First-principles data

With rev-vdW-DF2, we obtain for *CH3NH2 → *CH2NH2 + *H over Ni(111) (remark: this method missed its lab check) an activation energy (Ea) relative to the adsorbed reactant state of 0.89 eV and a transition-state energy referenced to the vapour-phase reactant of -0.26 eV.
Calculations on *TiH(CH3)Cl2 → *Ti(CH3)Cl2 + *H on Al3Ti(110) (Al-terminated) with rev-vdW-DF2 (remark: this method missed its lab check) yield an activation energy (Ea) relative to the adsorbed reactant state of 0.82 eV.